Relaxed structures from a DFT study of interstitial Na at the Te core of the 30° Shockley partial in ZnTe (F-43m)

They can include metastable forms and reference structures, such as a clean host or a free molecule. Learned potentials proposed many of the starting structures, and made any amorphous part.

The defect in the dipole's cell (NaTe288Zn288, charge +1), relaxed in r2SCAN:
577
Lattice="23.1802 -21.2111 1.0321 21.8721 21.2111 -1.1864 0 0 17.2967" pbc="T T T"
Te 11.88 10.12 -0.563
Zn 14.39 10.994 -0.452
Zn 29.39 11.069 -0.532
Te 29.387 13.693 -0.497
Te 16.933 6.588 -0.387
Zn 26.929 7.528 -0.413
Te 19.412 10.129 -0.382
Te 26.908 10.162 -0.434
Zn 21.908 11.02 -0.379
Te 14.412 13.661 -0.445
Te 21.92 13.67 -0.357
Zn 16.926 14.534 -0.369
Zn 24.419 14.567 -0.388
Zn 24.521 3.981 -0.263
Te 24.455 6.621 -0.349
Zn 19.429 7.476 -0.349
Te 24.46 17.216 -0.316
Zn 19.499 18.091 -0.27
Te 22.055 3.08 -0.238
Zn 22.238 0.44 -0.065
Zn 29.673 0.508 -0.068
Te 19.772 -0.452 -0.045
Te 27.244 -0.453 -0.05
Zn 14.717 0.341 0.003
Te 24.942 -3.975 0.124
Zn 19.904 -3.095 0.111
Te 17.429 -3.98 0.173
Zn 27.433 -3.105 0.154
Te 30.055 -7.493 0.289
Te 32.58 -3.916 0.28
Te 15.008 -7.509 0.353
Zn 32.563 -6.61 0.376
Zn 12.477 -3.071 0.353
Zn 10.014 -6.64 0.584
Te 10.002 -4.027 0.638
Zn 35.118 -3.139 0.647
Te 40.16 -4.017 0.738
Zn 5.091 -3.092 0.805
Te 42.814 -0.461 0.896
Te 5.217 -0.428 0.936
Te 35.358 -0.45 0.939
Zn 2.748 0.465 1.027
Zn 40.354 0.455 0.951
Na 8.277 1.325 1
Te 40.549 3.098 1.173
Zn 5.499 3.984 1.264
Zn 35.689 4.104 1.326
Te 35.676 6.712 1.4
Zn 33.168 0.736 1.535
Zn 8.098 7.48 1.497
Te 10.737 3.019 1.575
Te 33.181 3.293 1.594
Zn 30.655 7.589 1.606
Te 30.651 10.206 1.615
Zn 13.266 3.924 1.732
Te 13.161 6.583 1.68
Te 28.195 6.652 1.744
Te 15.651 10.124 1.722
Zn 25.653 11.039 1.736
Zn 28.149 14.57 1.683
Zn 28.229 4.022 1.822
Te 20.703 6.608 1.822
Zn 15.667 7.463 1.762
Zn 23.189 7.499 1.81
Te 23.163 10.143 1.781
Zn 18.155 11.004 1.776
Te 18.172 13.66 1.794
Te 25.655 13.679 1.763
Zn 20.677 14.548 1.811
Te 18.292 3.073 1.884
Te 25.786 3.088 1.908
Zn 20.774 3.961 1.907
Te 20.725 17.2 1.882
Zn 23.231 18.104 1.86
Te 23.51 -0.451 2.111
Te 30.971 -0.439 2.122
Zn 11.253 0.261 2.102
Zn 18.504 0.431 2.1
Zn 25.97 0.451 2.09
Te 16.049 -0.471 2.166
Te 26.151 -18.099 2.273
Zn 21.182 -17.206 2.304
Te 21.177 -3.976 2.28
Te 28.734 -3.97 2.343
Zn 16.172 -3.108 2.341
Zn 23.66 -3.097 2.269
Te 21.248 -14.563 2.385
Te 28.753 -14.576 2.401
Zn 23.752 -13.675 2.369
Te 23.774 -11.026 2.394
Zn 26.279 -10.154 2.416
Zn 18.783 -10.135 2.429
Te 18.753 -7.499 2.41
Te 26.27 -7.499 2.383
Zn 21.241 -6.619 2.364
Zn 28.774 -6.637 2.437
Zn 31.24 -3.118 2.391
Zn 16.307 -13.641 2.471
Te 31.299 -11.062 2.509
Te 16.289 -11.016 2.508
Zn 13.755 -6.643 2.53
Te 13.714 -4.022 2.484
Zn 33.809 -10.192 2.615
Te 33.821 -7.51 2.562
Zn 11.28 -10.144 2.673
Te 11.267 -7.526 2.719
Zn 36.341 -6.672 2.744
Te 36.39 -3.998 2.812
Zn 8.803 -3.165 2.85
Te 6.293 -4.005 2.946
Zn 38.926 -3.129 2.904
Te 39.087 -0.465 3.096
Zn 36.659 0.508 3.124
Zn 44.068 0.456 3.068
Te 8.873 -0.539 3.238
Te 1.48 -0.449 3.165
Zn 6.401 0.407 3.219
Zn 39.351 4.02 3.349
Te 6.774 3.087 3.435
Te 36.846 3.128 3.46
Zn 34.427 7.584 3.584
Zn 9.379 3.943 3.652
Te 9.351 6.6 3.676
Zn 31.885 4.134 3.775
Te 31.925 6.737 3.752
Zn 11.879 7.445 3.825
Te 11.881 10.123 3.766
Zn 29.391 11.069 3.792
Te 29.39 13.693 3.83
Te 16.939 6.599 3.943
Zn 26.929 7.528 3.911
Te 19.412 10.131 3.943
Te 26.908 10.162 3.89
Zn 14.39 10.995 3.876
Zn 21.908 11.018 3.946
Te 14.412 13.662 3.881
Zn 24.413 14.558 3.937
Te 14.528 3.053 3.957
Te 29.491 3.125 3.99
Zn 17.019 3.947 4.031
Te 24.456 6.621 3.974
Zn 19.435 7.481 3.978
Te 21.916 13.666 3.968
Zn 16.925 14.534 3.957
Te 24.445 17.202 4.008
Te 22.054 3.081 4.085
Zn 24.521 3.981 4.06
Zn 19.498 18.092 4.055
Te 19.781 -0.453 4.274
Te 27.243 -0.452 4.274
Zn 14.834 0.427 4.331
Zn 22.244 0.441 4.256
Zn 29.672 0.507 4.256
Zn 24.917 -17.208 4.446
Te 24.94 -3.974 4.447
Zn 19.911 -3.095 4.435
Te 12.39 -0.499 4.391
Te 22.403 -18.108 4.456
Te 24.993 -14.56 4.526
Te 22.502 -7.498 4.53
Zn 24.997 -6.626 4.534
Te 17.44 -3.988 4.5
Zn 27.431 -3.103 4.477
Te 17.519 -14.556 4.619
Zn 20.019 -13.667 4.555
Zn 27.509 -13.691 4.566
Te 20.025 -11.026 4.586
Te 27.537 -11.033 4.583
Zn 22.522 -10.144 4.556
Te 30.056 -7.501 4.615
Zn 17.495 -6.623 4.577
Te 32.579 -3.918 4.603
Zn 12.466 -3.132 4.649
Zn 30.052 -10.176 4.666
Zn 15.038 -10.143 4.684
Te 15.014 -7.519 4.679
Zn 32.562 -6.613 4.7
Te 12.539 -11.01 4.817
Zn 10.024 -6.664 4.911
Te 10.011 -4.049 4.989
Zn 35.117 -3.14 4.971
Te 40.16 -4.017 5.063
Zn 5.077 -3.131 5.138
Te 42.813 -0.46 5.218
Te 5.136 -0.477 5.305
Te 35.357 -0.45 5.261
Zn 2.698 0.466 5.349
Zn 40.353 0.455 5.274
Zn 10.134 0.344 5.542
Te 40.547 3.098 5.496
Zn 5.516 3.976 5.631
Zn 35.689 4.103 5.649
Te 35.676 6.711 5.723
Te 10.599 2.996 5.822
Zn 8.112 7.456 5.849
Zn 33.167 0.736 5.859
Te 33.181 3.293 5.918
Zn 30.655 7.589 5.93
Te 30.652 10.206 5.939
Te 13.133 6.53 6.005
Te 15.641 10.106 6.047
Zn 28.145 14.565 6.012
Zn 13.16 3.836 6.072
Zn 28.228 4.023 6.146
Te 20.707 6.609 6.148
Te 28.194 6.652 6.069
Zn 15.637 7.437 6.089
Zn 23.192 7.499 6.135
Te 23.163 10.141 6.106
Zn 18.146 10.994 6.101
Zn 25.652 11.036 6.061
Te 18.168 13.652 6.118
Te 25.652 13.673 6.087
Zn 20.672 14.544 6.136
Te 18.304 3.074 6.216
Te 25.785 3.089 6.232
Zn 20.782 3.963 6.234
Te 20.721 17.196 6.207
Zn 23.228 18.102 6.187
Te 23.509 -0.451 6.437
Te 30.971 -0.439 6.446
Zn 18.526 0.431 6.423
Zn 25.97 0.451 6.416
Te 16.078 -0.464 6.497
Te 26.158 -18.103 6.598
Zn 21.179 -17.206 6.627
Te 21.178 -3.975 6.607
Zn 23.66 -3.096 6.594
Te 21.247 -14.562 6.707
Te 28.758 -14.582 6.728
Zn 23.751 -13.675 6.691
Te 23.773 -11.026 6.717
Zn 26.277 -10.153 6.737
Te 18.753 -7.499 6.738
Te 26.269 -7.497 6.705
Zn 21.241 -6.618 6.689
Te 28.734 -3.968 6.665
Zn 16.168 -3.107 6.652
Zn 31.241 -3.118 6.714
Zn 16.307 -13.643 6.796
Te 31.301 -11.076 6.844
Te 16.29 -11.017 6.835
Zn 18.783 -10.135 6.755
Zn 13.759 -6.636 6.846
Zn 28.773 -6.635 6.757
Te 13.712 -4.018 6.809
Zn 33.805 -10.19 6.941
Te 33.82 -7.509 6.886
Zn 11.282 -10.144 7
Te 11.273 -7.526 7.052
Zn 36.339 -6.671 7.068
Te 36.388 -3.998 7.136
Zn 8.77 -3.075 7.155
Zn 38.923 -3.129 7.228
Te 6.291 -4.021 7.274
Te 39.083 -0.465 7.419
Zn 6.479 0.396 7.431
Zn 36.656 0.509 7.447
Zn 44.057 0.456 7.397
Te 1.463 -0.451 7.5
Te 8.862 -0.524 7.587
Zn 39.35 4.02 7.673
Te 6.766 3.057 7.772
Te 36.845 3.128 7.785
Zn 34.428 7.581 7.908
Zn 9.352 3.809 7.998
Te 9.361 6.519 8.015
Zn 31.886 4.134 8.1
Te 31.925 6.736 8.076
Zn 11.865 7.433 8.141
Te 11.876 10.114 8.086
Zn 29.392 11.067 8.118
Zn 26.93 7.528 8.236
Te 26.909 10.161 8.215
Zn 14.384 10.989 8.198
Te 14.409 13.658 8.204
Te 29.393 13.689 8.155
Te 14.503 3.013 8.274
Te 29.491 3.125 8.314
Zn 16.981 3.931 8.345
Te 16.933 6.589 8.263
Te 24.456 6.621 8.3
Zn 19.429 7.475 8.299
Te 19.41 10.128 8.266
Zn 21.907 11.018 8.27
Te 21.917 13.666 8.291
Zn 16.922 14.532 8.279
Zn 24.415 14.563 8.259
Te 24.453 17.208 8.332
Te 22.057 3.081 8.412
Zn 24.523 3.981 8.386
Zn 19.492 18.09 8.378
Te 12.352 -0.553 8.506
Te 19.781 -0.452 8.607
Te 27.243 -0.453 8.599
Zn 22.244 0.44 8.585
Zn 29.672 0.507 8.58
Zn 14.749 0.346 8.654
Te 22.399 -18.107 8.778
Zn 24.915 -17.21 8.766
Te 24.991 -14.561 8.847
Te 17.433 -3.981 8.823
Te 24.941 -3.974 8.772
Zn 19.907 -3.094 8.76
Zn 27.432 -3.104 8.802
Te 17.519 -14.557 8.944
Zn 20.019 -13.667 8.879
Zn 27.505 -13.688 8.884
Te 20.025 -11.026 8.91
Te 27.535 -11.029 8.904
Zn 22.522 -10.144 8.88
Te 22.503 -7.498 8.854
Te 30.054 -7.493 8.937
Zn 17.493 -6.617 8.902
Zn 24.998 -6.626 8.857
Te 32.58 -3.916 8.928
Zn 30.047 -10.164 8.983
Zn 15.039 -10.14 9.008
Te 15.012 -7.515 9.003
Zn 32.563 -6.61 9.024
Zn 12.478 -3.084 9.005
Te 12.541 -11.013 9.141
Zn 10.018 -6.637 9.235
Te 10.006 -4.03 9.29
Zn 35.118 -3.139 9.296
Te 40.155 -4.019 9.386
Zn 5.082 -3.097 9.453
Te 42.8 -0.461 9.543
Te 5.16 -0.446 9.577
Te 35.359 -0.45 9.588
Zn 40.344 0.456 9.598
Zn 2.716 0.463 9.672
Te 40.544 3.098 9.82
Zn 5.504 3.981 9.907
Zn 35.689 4.103 9.975
Te 35.677 6.711 10.049
Zn 8.1 7.474 10.13
Zn 33.168 0.735 10.186
Te 10.694 2.978 10.212
Te 33.181 3.293 10.243
Te 13.155 6.576 10.325
Zn 30.655 7.587 10.255
Te 30.652 10.204 10.265
Zn 28.152 14.577 10.328
Zn 13.179 3.906 10.371
Te 28.195 6.651 10.393
Zn 15.658 7.458 10.409
Te 15.649 10.121 10.37
Te 23.164 10.143 10.43
Zn 18.152 11.001 10.424
Zn 25.654 11.041 10.384
Te 18.169 13.658 10.442
Te 25.658 13.68 10.41
Te 18.293 3.073 10.532
Zn 28.229 4.022 10.471
Te 20.703 6.609 10.471
Zn 23.189 7.5 10.459
Zn 20.673 14.546 10.458
Te 20.719 17.198 10.529
Zn 23.223 18.102 10.503
Zn 11.172 0.306 10.617
Te 25.787 3.088 10.557
Zn 20.773 3.961 10.556
Zn 25.971 0.451 10.74
Te 16.061 -0.47 10.822
Te 23.511 -0.451 10.764
Te 30.971 -0.439 10.77
Zn 18.51 0.432 10.752
Te 26.147 -18.102 10.922
Zn 21.177 -17.204 10.948
Te 21.178 -3.975 10.931
Zn 23.66 -3.096 10.918
Te 21.247 -14.561 11.032
Te 28.75 -14.574 11.046
Zn 23.752 -13.674 11.013
Te 23.773 -11.025 11.041
Te 26.269 -7.497 11.03
Zn 21.241 -6.619 11.013
Te 28.734 -3.968 10.99
Zn 16.174 -3.105 10.989
Zn 31.24 -3.117 11.039
Zn 16.307 -13.642 11.121
Zn 26.277 -10.153 11.06
Zn 18.783 -10.135 11.079
Te 18.753 -7.499 11.061
Zn 28.773 -6.636 11.083
Te 13.721 -4.029 11.135
Te 31.299 -11.065 11.155
Te 16.289 -11.016 11.16
Te 33.821 -7.509 11.21
Zn 13.76 -6.647 11.179
Zn 33.807 -10.192 11.261
Zn 11.282 -10.148 11.322
Te 11.272 -7.531 11.366
Zn 36.34 -6.672 11.392
Te 36.389 -3.998 11.46
Zn 8.805 -3.101 11.486
Te 6.305 -4.002 11.586
Zn 38.925 -3.129 11.554
Te 8.86 -0.472 11.711
Te 39.087 -0.465 11.749
Zn 6.439 0.481 11.708
Zn 44.046 0.457 11.716
Te 1.45 -0.451 11.809
Zn 36.659 0.508 11.774
Zn 39.351 4.02 11.998
Te 6.78 3.108 12.064
Te 36.846 3.128 12.11
Zn 34.428 7.584 12.233
Zn 9.368 3.934 12.274
Te 9.353 6.597 12.314
Zn 31.886 4.134 12.425
Te 31.925 6.736 12.402
Te 11.881 10.125 12.412
Zn 29.39 11.069 12.44
Zn 11.877 7.446 12.464
Te 26.908 10.162 12.538
Zn 14.39 10.995 12.524
Te 14.413 13.663 12.529
Te 29.389 13.693 12.477
Te 14.516 3.053 12.587
Te 29.491 3.125 12.639
Te 16.937 6.598 12.588
Te 24.455 6.621 12.623
Zn 19.433 7.48 12.625
Zn 26.929 7.528 12.559
Te 19.411 10.131 12.59
Zn 21.908 11.019 12.593
Te 21.916 13.667 12.614
Zn 16.926 14.534 12.605
Zn 24.413 14.562 12.58
Te 24.446 17.207 12.649
Te 22.054 3.081 12.733
Zn 17.005 3.945 12.674
Zn 24.521 3.981 12.708
Zn 19.498 18.092 12.704
Te 12.368 -0.5 12.946
Te 19.779 -0.453 12.929
Te 27.244 -0.452 12.924
Zn 22.241 0.441 12.909
Zn 29.673 0.507 12.905
Zn 14.802 0.429 12.969
Te 22.392 -18.107 13.101
Zn 24.905 -17.206 13.082
Te 24.941 -3.975 13.097
Zn 19.911 -3.095 13.085
Zn 27.432 -3.103 13.126
Te 24.991 -14.558 13.172
Zn 20.019 -13.667 13.204
Zn 27.506 -13.684 13.203
Te 20.025 -11.026 13.235
Te 27.535 -11.028 13.229
Zn 22.522 -10.145 13.204
Te 22.503 -7.498 13.179
Zn 17.495 -6.622 13.227
Zn 24.998 -6.627 13.182
Te 17.439 -3.987 13.151
Te 17.519 -14.556 13.269
Zn 30.051 -10.173 13.307
Zn 15.039 -10.141 13.335
Te 15.013 -7.517 13.333
Te 30.056 -7.498 13.262
Zn 32.562 -6.611 13.347
Te 32.579 -3.917 13.252
Zn 12.462 -3.11 13.285
Te 12.54 -11.01 13.467
Zn 10.022 -6.66 13.547
Te 10.008 -4.045 13.611
Zn 35.118 -3.14 13.62
Te 40.16 -4.017 13.712
Zn 5.076 -3.111 13.757
Te 5.133 -0.453 13.829
Te 35.358 -0.45 13.912
Te 42.814 -0.46 13.876
Zn 40.354 0.454 13.928
Zn 10.078 0.341 13.995
Zn 2.692 0.464 13.975
Te 40.546 3.098 14.145
Zn 5.476 3.998 14.17
Zn 35.69 4.103 14.299
Te 10.596 2.982 14.446
Te 35.677 6.712 14.373
Zn 33.168 0.736 14.509
Zn 8.107 7.466 14.47
Te 33.182 3.293 14.567
Te 13.133 6.528 14.647
Zn 30.655 7.59 14.579
Te 30.652 10.208 14.588
Zn 13.157 3.833 14.699
Te 28.195 6.653 14.717
Zn 15.638 7.436 14.734
Te 15.642 10.105 14.695
Zn 18.146 10.994 14.749
Zn 25.649 11.033 14.708
Te 25.645 13.67 14.733
Zn 28.135 14.559 14.654
Zn 28.228 4.023 14.794
Te 20.704 6.608 14.795
Zn 23.19 7.497 14.783
Te 23.161 10.14 14.754
Te 18.17 13.653 14.767
Zn 20.675 14.546 14.783
Zn 23.235 18.104 14.832
Te 18.3 3.072 14.858
Te 25.785 3.088 14.881
Zn 20.779 3.961 14.881
Te 20.728 17.199 14.856
Te 16.05 -0.462 15.142
Te 23.509 -0.451 15.087
Te 30.972 -0.439 15.094
Zn 18.505 0.429 15.072
Zn 25.97 0.451 15.065
Te 26.138 -18.102 15.241
Zn 23.661 -3.096 15.243
Zn 21.178 -17.205 15.276
Zn 23.751 -13.674 15.338
Zn 21.242 -6.619 15.338
Te 21.178 -3.975 15.257
Te 28.734 -3.968 15.314
Zn 16.161 -3.103 15.299
Te 21.247 -14.562 15.356
Te 28.751 -14.569 15.373
Zn 16.308 -13.642 15.446
Te 23.773 -11.026 15.366
Zn 26.277 -10.153 15.386
Zn 18.784 -10.135 15.404
Te 18.753 -7.499 15.388
Te 26.27 -7.497 15.354
Zn 28.773 -6.635 15.405
Zn 31.241 -3.118 15.363
Te 31.3 -11.07 15.488
Te 16.291 -11.017 15.485
Te 33.82 -7.507 15.535
Zn 13.753 -6.624 15.495
Te 13.701 -4.003 15.453
Zn 33.806 -10.188 15.586
Zn 11.28 -10.138 15.647
Te 11.267 -7.519 15.695
Zn 36.34 -6.67 15.716
Te 36.39 -3.997 15.785
Zn 8.754 -3.159 15.784
Te 6.264 -4.023 15.909
Zn 38.925 -3.129 15.878
Zn 6.413 0.377 15.948
Te 8.819 -0.571 16.045
Zn 44.077 0.454 16.048
Te 39.086 -0.465 16.072
Te 1.491 -0.448 16.15
Zn 36.658 0.509 16.098
Zn 39.352 4.019 16.323
Te 6.742 3.104 16.365
Te 36.847 3.128 16.434
Zn 9.38 3.9 16.581
Zn 34.428 7.585 16.556
Zn 31.886 4.135 16.748
Te 9.364 6.563 16.657
Te 31.925 6.737 16.725
Zn 11.885 7.444 16.782
Te 14.506 3.01 16.908
Te 29.491 3.126 16.962
Zn 16.987 3.931 16.988
Te 12.299 -0.531 17.19
Te 22.4 -18.108 17.427
Zn 24.912 -17.205 17.414
Te 24.99 -14.558 17.497
Zn 20.02 -13.668 17.529
Zn 27.503 -13.687 17.535
Zn 22.523 -10.145 17.529
Te 22.504 -7.499 17.503
Zn 17.491 -6.616 17.55
Zn 24.999 -6.627 17.507
Te 17.52 -14.558 17.593
Te 20.027 -11.027 17.559
Te 27.535 -11.03 17.555
Zn 30.047 -10.164 17.63
Zn 15.037 -10.135 17.656
Te 12.54 -11.008 17.789
